{"compound": "HfCoAl2", "space_group": "Cmcm", "system": "(170) surface, no spin", "method": "DFT-r2SCAN", "specific surface energy [J/m2]": 2.20}
{"compound": "CaIn4Se7(11-1) surface", "space_group": "C2, no. 5", "method": "DFT-r2SCAN", "remark": "perhaps lowered by a distortion", "specific surface energy [J/m2]": 0.40}
{"compound": "TiGe2O6(100) surface", "space_group": "Pnnm, no. 58", "method": "DFT-r2SCAN", "specific surface energy [J/m2]": 1.03}
{"compound": "Cu2HfTe3", "space_group": "Cc", "system": "(101) surface", "method": "DFT-r2SCAN", "specific surface energy [J/m2]": 0.19}
{"compound": "Pb3Bi4O9(3-2-12) surface", "space_group": "R3, no. 146", "method": "DFT-r2SCAN", "specific surface energy [J/m2]": 0.23}
{"compound": "BaLaY3Si3O13(20-1) surface", "space_group": "P2_1, no. 4", "method": "DFT-r2SCAN", "specific surface energy [J/m2]": 1.21}
{"compound": "KCuO2(110) surface", "space_group": "Cmcm, no. 63", "method": "r2SCAN+U", "specific surface energy [J/m2]": 0.23}
{"compound": "Lu3B3N", "space_group": "P-3m1", "system": "(10-15) surface", "method": "DFT-r2SCAN", "specific surface energy [J/m2]": 1.72}